First-principles data

[DFT (PBE)] Pb2TeS in R-3m: volume = 31.4 Å3/atom
[DFT (r2SCAN)] Ga3AlAs4 in P3m1, No. 156, +1.2% uniaxial strain along [0001]: strain energy Es = 1.510 meV/atom, stress along the uniaxial loading direction (positive for tension) = 1.810 GPa
[DFT (PBE)] Ti4Si3Ge in P2/m, No. 10, +1% biaxial strain in the (001) plane: volume = 15.3 Å3/atom
[MACE-MPA-0 (machine-learned potential)] alpha-sodium iridate: volume = 11.8 Å3/atom
[PBEsol+D3(BJ)] Li2LuIn in Fm-3m: density of states within about 0.2 eV of the Fermi energy = 0.184 states/eV per atom, average Fermi velocity = 3.900 10⁵ m/s
[PET-MAD-S 1.6 (machine-learned potential)] TaSi3C2Ge2 in Cmm2, No. 35: volume = 15.7 Å3/atom
[EAM (force field)] Fe5Co6Pt in Pmmm, No. 47: volume = 11.4 Å3/atom
[DFT (PBEsol)] AgCuGa in R3m, No. 160 (remark: doubtful): density of states within about 0.2 eV of the Fermi energy = 0.304 states/eV per atom